First-principles data

compound, system, theory, remark, mean length of the bonds involved in the stretch [angstrom], axial component of the bond's Cartesian interatomic force constant [eV/Å²]
α-cristobalite SiO2(101) surface with 4.9 single silanol groups per nm², "band of the C-H stretch of CH bonded to two O (one mode per cell) at the reacting site after the step O-HfCl3* + HCOOH → O-HfCl2(O2CH)* + HCl (earlier: HfCl4 binds at O-H and loses Cl as HCl), simulation cell of 1.6 nm²", r2SCAN+rVV10, the product may have lower forms, 1.097, 29.4